{"compound": "monoclinic RbLaGeSe4", "space_group": "P21, #4", "method": "r²SCAN+rVV10", "cell volume per atom [A^3/atom]": 31}
{"compound": "Na2Zn2(C2O4)3·2H2O", "space_group": "P21/c", "method": "r²SCAN+rVV10", "cell volume per atom [A^3/atom]": 11}
{"compound": "CuNb2Te4", "space_group": "Pm", "method": "DFT-r2SCAN", "cell volume per atom [A^3/atom]": 25}
{"compound": "Cs2PtTeSe", "space_group": "Imm2", "method": "r²SCAN+rVV10", "cell volume per atom [A^3/atom]": 35}
{"compound": "tetragonal Ti2MoCo", "space_group": "P4/mmm, #123", "method": "DFT-r2SCAN", "cell volume per atom [A^3/atom]": 15}
{"compound": "rhombohedral Li3SrOsN3", "space_group": "R-3, #148", "method": "DFT-r2SCAN", "cell volume per atom [A^3/atom]": 12}
{"compound": "trigonal Ba3ScHf2O9", "space_group": "P-3m1, #164", "method": "DFT-r2SCAN", "cell volume per atom [A^3/atom]": 15}
{"compound": "monoclinic SrLaCuSe3", "space_group": "P21/m, #11", "method": "r²SCAN+rVV10", "cell volume per atom [A^3/atom]": 27}
{"compound": "tetragonal HfTi3Pd2", "space_group": "P4mm, #99", "method": "DFT-r2SCAN", "cell volume per atom [A^3/atom]": 17}
{"compound": "monoclinic CsRbFe2I8", "space_group": "C2/m, #12", "method": "r²SCAN+U+rVV10", "cell volume per atom [A^3/atom]": 46}
{"compound": "orthorhombic Fr2BePo2", "space_group": "Ibam, #72", "method": "r²SCAN+rVV10", "cell volume per atom [A^3/atom]": 44}
{"compound": "hexagonal BaPtSb", "space_group": "P-6m2, #187", "method": "r²SCAN+rVV10", "cell volume per atom [A^3/atom]": 29}